Simulation summary

Calculations on Mn2AlC (P63/mmc) with DFT (r2SCAN) yield a density of 5.47 g/cm³, an energy above competing phases of -12 meV/atom, a cohesive energy of 4.62 eV/atom and a states at Fermi level of 0.33 per eV per atom.
Calculations on zircon-type ScPO$_{4}$ (No. 141) with DD-r2SCANH yield an excess of the least direct gap over the band gap by DD-r2SCANH of 0.29 eV.
With PET-MAD, harmonic, on a structure that the potential relaxed and DFT didn't, we obtain for WSr$_{2}$O$_{4}$S (No. 2) a lowest optical phonon at Γ (negative if imaginary) by a learned potential of 20 cm⁻¹, a highest phonon at Γ without the LO shift by a learned potential of 926 cm⁻¹, a lowest phonon among the waves that double the cell (negative if imaginary) by a learned potential of 10 cm⁻¹, a most imaginary phonon (negative, or 0 if there is none) by a learned potential of 0 cm⁻¹, a top of the phonon spectrum by a learned potential of 932 cm⁻¹ and a mean phonon frequency by a learned potential of 298 cm⁻¹.
Calculations on Co$_{2}$Ca$_{3}$O$_{5}$ (No. 12) with r2SCAN+U yield a density of 4.40 g/cm³ and an energy above competing phases of 53 meV/atom.
Calculations on Al$_{5}$Pd$_{7}$Mn$_{6}$ (No. 189) with DFT (r2SCAN) yield a formation energy of -0.56 eV/atom.
With G₀W₀@HSE06, we obtain for TaMgLaCaO$_{6}$ (No. 4) (start: HSE06) a least direct gap by G0W0 from HSE06 of 7.08 eV and an excess of the least direct gap over the band gap by G0W0 from HSE06 of 0.00 eV.
With r2SCANh, we obtain for Be4Ga2Ge3SiN10 (C2) a magnetic moment of 0.00 μB/atom.
With hybrid DFT (HSE06), we obtain for Ba6CeO8 (Fm-3m) a volume of 21.5 Å³/atom.
Calculations on MgCu$_{4}$O$_{5}$ (No. 15) with DFT (r2SCAN) yield a formation energy of -1.12 eV/atom.
With PBEsol+DMFT at 600 K with a fixed double counting, paramagnetic, we obtain for Sn$_{13}$Fe$_{4}$Ca$_{3}$ (No. 223) (double counting: fixed, bands: pbesol, kelvin: 600) a paramagnet's gap by DMFT of 0.0 eV, a mass enhancement by DMFT of 1.44, an electronic heat capacity coefficient γ by DMFT, per formula unit of 47.1 mJ/(mol K²), a paramagnet's largest lasting local moment along one axis by DMFT of 0.56 μB and a largest instantaneous local moment along one axis by DMFT of 1.75 μB.
With DFT (r2SCAN), we obtain for Sc$_{4}$N (No. 166) a volume of 19.4 Å³/atom.
Calculations on Ba$_{2}$Sb (No. 139) with r2SCAN+rVV10 yield a formation energy of -1.10 eV/atom.